Computed values

crystal  symmetry  system  functional  remark  result
Ca2Nd2FeNb3O14  #13  hydrogen in an interstitial position (H_i)  r2SCAN  may include the filling of a band  E_bind (single H interstitial) -0.33 eV
Lu2Ge2O7  C2/m  interstitial H  r2SCAN  -  E_bind (single H interstitial) -1.87 eV; excess volume of the cell with one added H atom over the pristine cell 0.8 Å^3; M_tot(host cell + one H atom) − M_tot(host cell) 1 Bohr magnetons
ScPdPt6  #123  hydrogen in an interstitial position (H_i)  r2SCAN  -  E_bind (single H interstitial) -0.30 eV; excess volume of the cell with one added H atom over the pristine cell 4.2 Å^3; M_tot(host cell + one H atom) − M_tot(host cell) 0.00 Bohr magnetons
CaCu2Ga3  #191  hydrogen in an interstitial position (H_i)  r2SCAN  -  E_bind (single H interstitial) -0.58 eV; excess volume of the cell with one added H atom over the pristine cell 3.1 Å^3; M_tot(host cell + one H atom) − M_tot(host cell) 0.00 Bohr magnetons
YHfN2  R-3m  interstitial H  r2SCAN  -  E_bind (single H interstitial) -0.88 eV; excess volume of the cell with one added H atom over the pristine cell 3.5 Å^3; M_tot(host cell + one H atom) − M_tot(host cell) 0.00 Bohr magnetons
DyCu4Ga8  #139  hydrogen in an interstitial position (H_i)  r2SCAN  4f moments left out  E_bind (single H interstitial) -0.96 eV; excess volume of the cell with one added H atom over the pristine cell 4.6 Å^3; M_tot(host cell + one H atom) − M_tot(host cell) 0.00 Bohr magnetons
Pt3Ge4  R-3m  interstitial H  r2SCAN  -  E_bind (single H interstitial) -0.66 eV; excess volume of the cell with one added H atom over the pristine cell 11.7 Å^3; M_tot(host cell + one H atom) − M_tot(host cell) 0.00 Bohr magnetons
Zr8CO3  #12  hydrogen in an interstitial position (H_i)  r2SCAN  -  E_bind (single H interstitial) 1.15 eV; excess volume of the cell with one added H atom over the pristine cell 1.2 Å^3; M_tot(host cell + one H atom) − M_tot(host cell) 0.00 Bohr magnetons
Pb3SnTe4  P4/mmm  interstitial H  r2SCAN+rVV10  -  E_bind (single H interstitial) -1.20 eV; excess volume of the cell with one added H atom over the pristine cell 10.9 Å^3; M_tot(host cell + one H atom) − M_tot(host cell) 0.00 Bohr magnetons
La12Ni6Pb  Im-3  interstitial H  r2SCAN  -  E_bind (single H interstitial) 0.95 eV; excess volume of the cell with one added H atom over the pristine cell 2.9 Å^3; M_tot(host cell + one H atom) − M_tot(host cell) 0.00 Bohr magnetons
PtAs  #164  hydrogen in an interstitial position (H_i)  r2SCAN  -  E_bind (single H interstitial) -0.46 eV; excess volume of the cell with one added H atom over the pristine cell 4.4 Å^3; M_tot(host cell + one H atom) − M_tot(host cell) 0.00 Bohr magnetons
Ni2Si3  #194  hydrogen in an interstitial position (H_i)  r2SCAN  -  E_bind (single H interstitial) -0.90 eV; excess volume of the cell with one added H atom over the pristine cell 4.8 Å^3; M_tot(host cell + one H atom) − M_tot(host cell) 0.00 Bohr magnetons
Ta4Nb2C5  #12  hydrogen in an interstitial position (H_i)  r2SCAN  -  E_bind (single H interstitial) -0.15 eV; excess volume of the cell with one added H atom over the pristine cell 0.0 Å^3; M_tot(host cell + one H atom) − M_tot(host cell) 0.00 Bohr magnetons
Sr2AgGe2  C2/m  interstitial H  r2SCAN  -  E_bind (single H interstitial) 0.16 eV; excess volume of the cell with one added H atom over the pristine cell 2.0 Å^3; M_tot(host cell + one H atom) − M_tot(host cell) 0.00 Bohr magnetons
WC-type TaN  -  hydrogen in an interstitial position (H_i)  r2SCAN  -  E_bind (single H interstitial) -1.08 eV; excess volume of the cell with one added H atom over the pristine cell 2.5 Å^3; M_tot(host cell + one H atom) − M_tot(host cell) 0.00 Bohr magnetons
ZnZr8N4  I4/m  interstitial H  r2SCAN  -  E_bind (single H interstitial) 0.75 eV; excess volume of the cell with one added H atom over the pristine cell 1.7 Å^3; M_tot(host cell + one H atom) − M_tot(host cell) 0.00 Bohr magnetons